ωB97M-V/SMD//B3LYP-D4 predicts that aqueous acid attack by H3O⁺ on cluster-modeled SiO2 (SiF3-OSiH3) with hydrolytic Si-O bond rupture (2 further explicit waters, etchant at 1 mol/L, associative path) (remark: this method missed its lab check; in ωB97M-V/SMD it lies below a neighboring minimum, so is no barrier from that side; probably too high, as the hydronium must stay beside the bond) has a free energy of the third transition state (Si-O bond breaking) with respect to the isolated reactants at 25 °C of 62.1 kJ/mol.
LC-ωPBE-D3(BJ)/SMD//B3LYP-D4 gives the aqueous cleavage of the Si-O bond of Si(NH2)3-OSiH3 (a cluster model of silicon oxynitride) by HF with H3PO4 (3 further explicit waters, etchant at 1 mol/L, its parts already together, associative path) (remark: this method missed its lab check; in ωB97M-V/SMD it lies below a neighboring minimum, so is no barrier from that side) a ΔG(TS3, H transfer) vs. separated reactants at 25 °C of -68.4 kJ/mol.
r2SCAN-D4/SMD//B3LYP-D4 gives the Si-H bond cleavage of cluster SiH2(GeH3)-H (SiGe model) by OH⁻(aq) with N(CH3)4⁺(aq) (3 further explicit waters, etchant at 1 mol/L, its parts already together, associative path) (remark: this method missed its lab check; in ωB97M-V/SMD it lies below a neighboring minimum, so is no barrier from that side) a ΔG(TS3, H transfer) vs. separated reactants at 25 °C of 35.6 kJ/mol.
ωB97M-V/SMD//B3LYP-D4 gives Ge–Ge bond scission by HF2⁻ in water for the germanium model cluster Ge(GeH3)(OH)2–GeH3 (6 further explicit waters, etchant at 1 mol/L, associative path) (remark: this method missed its lab check; in ωB97M-V/SMD it lies below a neighboring minimum, so is no barrier from that side) a ΔG(TS3, H transfer) vs. separated reactants at 25 °C of 110.4 kJ/mol.
r2SCAN-D4/SMD//B3LYP-D4 predicts that the wet-etch step in which H3PO4 in water breaks the Ga-P bond of the GaP cluster model Ga(OH)2(H2O)-PH2 (no further explicit waters, etchant at 1 mol/L, a path on which the metal first binds the new group) (remark: this method missed its lab check; no saddle was found, so a constrained structure stands in for it; in ωB97M-V/SMD it lies below a neighboring minimum, so is no barrier from that side; includes the metal's uptake of water; the metal may hold too few waters) has a free energy of the third transition state (Ga-P bond breaking) with respect to the isolated reactants at 25 °C of -26.7 kJ/mol.
LC-ωPBE-D3(BJ)/SMD//B3LYP-D4 gives the aqueous cleavage of the Ga-As bond of Ga(OH)2(H2O)-AsH2 (a cluster model of GaAs) by HCl (3 further explicit waters, etchant at 1 mol/L, its parts already together, a path on which the metal first binds the new group) (remark: this method missed its lab check; in ωB97M-V/SMD it lies below a neighboring minimum, so is no barrier from that side; includes the metal's uptake of water; the metal may hold too few waters) a free energy of the third transition state (Ga-As bond breaking) with respect to the isolated reactants at 25 °C of -23.4 kJ/mol.